With SevenNet-0 (machine-learned potential), we obtain for tetragonal Ga1 Hf2 Ni2 (P4/mbm) a mean atomic volume of 15.9 A^3/atom.

With r²SCAN, we obtain for a Va_P[0] center in monoclinic Ca1 H4 O4 P2 (C2/c) (pure-element reservoirs, 44-atom supercell) (remark: doubtful: it includes the strain energy of another functional's geometry) a defect formation energy of 2.53 eV.

Calculations on a P_S center (site 2 of 3) in orthorhombic H1 K3 O1 S4 W1 (Pmn21) (1 of 16 replaced) with MS-B86bl yield a net spin magnetic moment per cell of 1 μ_B and a largest local spin magnetic moment μ_spin of 0.350 μ_B.

With mTASK, we obtain for the (001) surface of Cs2PdH2 (Pnnm) (10.8 Å film) an ionisation energy of 2.26 eV.

With r2SCAN-L, we obtain for Ni substituting for Cu in SrCuGe (P4/nmm) (1 in 8) an average DOS within approximately ±0.4 eV of the Fermi level of 0.560 states/eV per atom.

Calculations on a thin (100)-oriented layer of Ag1 Ga1 Sc1 (film thickness ca. 9 Å, Miller–Bravais indices {11-20} in the underlying hexagonal lattice) with BEEF-vdW yield a work function of 4.45 eV.

With SOGGA, we obtain for an O_i[0] center in hexagonal Ag3 Al2 Au3 (P-62m) (periodic cell with 24 atoms) an average DOS within approximately ±0.4 eV of the Fermi level of 0.209 states/eV per atom.

With HSEsol, we obtain for an Al_i[0] center in trigonal Al1 Ti1 (P3m1) (periodic cell with 40 atoms) an average DOS within approximately ±0.4 eV of the Fermi level of 0.592 states/eV per atom.

Calculations on BaSn5Te6 (C2/m) with GGA-PBEsol yield a computed E_g (direct) of 0.378 eV.

Calculations on an O_i[0] center in tetragonal Mg5 Zn1 (P4/mmm) (supercell of 54 atoms, under zinc-rich conditions) with MACE-MPA-0 (machine-learned potential) yield a defect formation energy of -4.47 eV.

Calculations on an Al_Cu center in orthorhombic Ba2 Cu1 O3 (Immm) (1 of 5 replaced) with PBEsol+DMFT (remark: doubtful: the run may have ended in a false, metastable or unconverged electronic or spin state) yield a maximum long-time d-shell magnetic moment in the paramagnetic phase of 0.021 μ_B and a maximum instantaneous local moment of a d shell of 0.323 μ_B.

With HSE, we obtain for Rb2OsO4 (I-42m) a computed E_g of 2.52 eV.

With GGA-PBEsol, we obtain for a (110)-oriented tetragonal Ga1 Ti3 Zn2 surface (P4/mmm) (7.9 Å slab) an E_surf of 1.85 J m⁻².

With HSE, we obtain for the (10-10) surface of BaMo3Se3 (P63/m) (7.7 Å film) (remark: doubtful: it includes the strain energy of another functional's geometry) an E_surf of 0.33 J m⁻².

Calculations on hexagonal Cr1 Mo1 N4 Ta2 (P-6m2) with GGA-PBEsol yield a mean atomic volume of 9.7 A^3/atom.

With r2SCAN+rVV10, we obtain for 3R-MoTe2 (R3m) an a-axis lattice constant of 3.551 Å, a c lattice constant of 21.36 Å, a crystallographic density D_x of 7.500 g/cm3, a nearest-neighbor distance averaged over all atoms of 2.724 Å and a mean interatomic distance between tellurium and its 3 nearest neighbouring atoms of 2.724 Å. As measured, MoTe2 (P63/mmc) has a density of 7.7 g/cm³.

Calculations on a (11-20)-oriented 1T-PdSe2 surface (7.5 Å slab) with rMGGAC yield an average DOS within approximately ±0.2 eV of the Fermi level of 0.439 states/eV per atom.

With HSEsol, we obtain for the (0001) surface of Pd (R-3m) (13.6 Å film) a computed E_g of 0.00 eV. Experimentally, bulk Pd (phase not stated) has a band gap of 0 eV (a metal, no gap).

Calculations on a two-dimensional crystal of monoclinic Hf1 Se8 Ta2 Zr1 (C2/m) (number of layers: 2) with r2SCAN+D3(BJ) yield a nearest-neighbor distance averaged over all atoms of 2.608 Å, a thickness t measured between outermost atomic centres of 9.510 Å and an average layer spacing d_avg of 6.230 Å.

With GGA-PBEsol, we obtain for tetragonal As1 Ca1 P1 Pd2 (I4mm) (remark: without LO-TO splitting) a highest phonon wavenumber at q = 0 (without LO–TO splitting) of 349 cm-1.

Calculations on a (11-20)-oriented rhombohedral Mg2 S4 Te1 Zn3 surface (R3m) (3.9 Å slab) with N12 yield an electron affinity χ of 3.06 eV.

With rMS-RPBEl, we obtain for Nb2RhS6 (C2/m) (remark: doubtful: it includes the strain energy of another functional's geometry) a heat of formation of -0.71 eV per atom.

Calculations on a (100)-oriented tetragonal Cu1 P2 Zr1 surface (P4/nmm) (5.3 Å slab) with HSE yield a computed E_g of 0.00 eV.

Calculations on a Si_N center (site 1 of 3) in trigonal As3 Ga5 In1 N3 (P3m1) (1 of 12 replaced) with MS1 (remark: doubtful: the moment doesn't fit the electron count, so bands are partly filled on this k-mesh) yield a computed HOMO-LUMO gap of 0.000 eV.